crystal; case; functional; remark; gas-phase electronic part of the Gibbs energy barrier at 25 °C [kJ/mol]; continuum solvation part of the Gibbs energy barrier at 25 °C [kJ/mol]; zero-point part of the Gibbs energy barrier at 25 °C [kJ/mol]; thermal enthalpy part of the Gibbs energy barrier at 25 °C [kJ/mol]; entropic (-TΔS) part of the Gibbs energy barrier at 25 °C [kJ/mol]
Ge(GeH₃)F₂-GeH₃ + F⁻ reaction in water (Ge-Ge cleavage, Ge cluster model); associative attack at 1 molar etchant, with 3 more water molecules included explicitly; ωB97M-V/SMD//B3LYP-D4; "this method missed its lab check; B3LYP-D4 and ωB97M-V disagree, so the saddle may be misplaced; ωB97M-V's barriers for Ge and SiGe are far above those from measured etch rates"; 26.0; 29.6; 7.8; -2.6; 63.8
the aqueous cleavage of the Si-N bond of SiF3-NHSiH3 (a cluster model of silicon nitride) by water (helped by acetic acid); 3 further explicit waters, etchant at 1 mol/L, associative path; ωB97M-V/SMD//B3LYP-D4; "this method missed its lab check; ωB97M-V's Si-N barriers are far below those from measured etch rates"; -9.1; -25.3; 0.1; -4.1; 63.3
aqueous-phase scission of the silicon–germanium bond in SiH(OH)₂-GeH₃ (a molecular model for SiGe) by the HF₂⁻ ion; associative attack at 1 molar etchant, with 3 more water molecules included explicitly; ωB97M-V/SMD//B3LYP-D4; "this method missed its lab check; ωB97M-V's barriers for Ge and SiGe are far above those from measured etch rates"; -79.5; 59.5; 11.9; -1.0; 54.7
the aqueous cleavage of the Ga-Sb bond of GaCl2(H2O)-SbH2 (a cluster model of GaSb) by HF; 3 further explicit waters, etchant at 1 mol/L, a path on which the metal first binds the new group; ωB97M-V/SMD//B3LYP-D4; "this method missed its lab check; the metal has fewer neighbors than in many solids, so may react far more easily than its film; the metal may hold too few waters; ωB97M-V's barriers on metals are below measured ones"; 9.8; 18.7; -3.4; 0.2; 52.9
breaking of the Si-O bond in a cluster model of SiO₂, SiF₃-OSi(OH)₃, by H₃PO₄ with H₃O⁺ participation in the aqueous phase; with 3 extra water molecules treated explicitly, 1 mol L⁻¹ preassembled etchant, via an associative pathway; ωB97M-V/SMD//B3LYP-D4; this method missed its lab check; 0.9; -24.0; 10.2; -4.4; 67.8
NH₃-assisted reaction of H2O with Si(SiH₃)₃-H (Si cluster model) that breaks the Si–H bond in aqueous solution; associative attack at 1 molar etchant, with 3 more water molecules included explicitly; ωB97M-V/SMD//B3LYP-D4; this method missed its lab check; 74.4; -17.2; -5.3; -2.1; 59.1
breaking of the Si-O bond in a cluster model of SiO₂, Si(OH)₃-OSi(OH)₃, by H₃PO₄ with H₃O⁺ participation in the aqueous phase; with 3 extra water molecules treated explicitly, 1 mol L⁻¹ preassembled etchant, via an associative pathway; ωB97M-V/SMD//B3LYP-D4; this method missed its lab check; -40.0; 37.8; 3.2; -6.0; 70.1
the aqueous cleavage of the Si-N bond of SiF3-NHSiH3 (a cluster model of silicon nitride) by water (helped by ethylenediamine); 3 further explicit waters, etchant at 1 mol/L, associative path; ωB97M-V/SMD//B3LYP-D4; "this method missed its lab check; another path, with a much lower barrier, may be taken instead; ωB97M-V's Si-N barriers are far below those from measured etch rates"; 8.1; 50.3; -11.0; -3.0; 4.7